Calculated properties

Al3 Ga1 In2 Sb6 (P4̄m2, tetragonal), neutral Sb vacancy (site 3 of 3), 24-atom cell
functional: r²SCAN
average outward relaxation of the first-neighbor shell around the defect: -0.206 Å
largest displacement of a host atom: 1.338 Å

Cu1 Sc1 Se2 (P2/m, monoclinic), I on the Se site (next to 2 Cu and 3 Sc), 1 in 16
functional: mBEEF
remark: doubtful: it includes the strain energy of another functional's geometry
energy of substitution: 1.56 eV

Ag1 Au2 Cu2 In4 Pd3 (P3m1, trigonal)
functional: SevenNet-0 (machine-learned potential)
volume per atom: 17.5 Å³ per atom

Cd3Hg3SeTe5 (P3m1)
functional: r²SCAN
enthalpy of formation: -0.37 eV atom⁻¹

MgNb2Ir3 (P4/mmm)
functional: rVV10
remark: doubtful: it includes the strain energy of another functional's geometry
enthalpy of formation: -0.47 eV atom⁻¹

S6 Ti1 V5 (P3̄1m, trigonal)
functional: PBEsol+DMFT
largest screened d-shell local moment in the paramagnetic phase: 0.613 μ_B
instantaneous d-shell moment (maximum over sites): 2.007 μ_B
quasiparticle mass enhancement: 1.597

r-TiAl₂, Sn on the Ti site, 1 in 8
functional: MS-PBEl
DOS near EF (about ±0.4 eV): 0.500 states/eV per atom

Pd3 Ti1 Zn4 (P4/mmm, tetragonal)
functional: PBEsol
DOS near EF (about ±0.4 eV): 0.510 states/eV per atom